CaPdSn2 (Cmcm), on the lattice of BaPdSn2 / DFT-HSE06 / electronic density of states near the Fermi level (within about 0.2 eV) 0.395 states/eV per atom
Mn4Fe2GaSn (Pmmm, #47) / DFT (LDA) / electronic density of states near the Fermi level (within about 0.2 eV) 0.948 states/eV per atom / spin polarization around the Fermi energy 26.00 % / max. atomic spin moment ms 2.089 Bohr magnetons
Zr3CuAs (Cmcm, #63) / HSEsol (remark: doubtful: it relaxed to a cell whose proportions differ from the given one's by over 8%) / electronic density of states near the Fermi level (within about 0.2 eV) 0.647 states/eV per atom
Ag5Al4 (Immm, #71), under biaxial strain of +2.4% in the (010) plane / LAK / electronic density of states near the Fermi level (within about 0.2 eV) 0.335 states/eV per atom
Zr2W2N3 (C2/m), +0.8% uniaxial strain along [100] / r2SCAN+SOC / electronic density of states near the Fermi level (within about 0.2 eV) 0.244 states/eV per atom
Ir2PtAl3 (Cmmm) / DFT (LDA) (remark: doubtful: the average over energy may be far from the value at the Fermi level itself, and can even change the other way) / electronic density of states near the Fermi level (within about 0.2 eV) 0.194 states/eV per atom
CaCuO2 (Cmmm, #65) / r2SCAN+D3(BJ) / electronic density of states near the Fermi level (within about 0.2 eV) 0.271 states/eV per atom
HfZrSe2Te2 (C2/m, #12) / r2SCAN+D3(BJ) / electronic density of states near the Fermi level (within about 0.2 eV) 0.090 states/eV per atom / VRH shear modulus G 21.21 GPa / Young's modulus (Voigt–Reuss–Hill average) 50.77 GPa / Poisson's ratio (Voigt–Reuss–Hill average) 0.197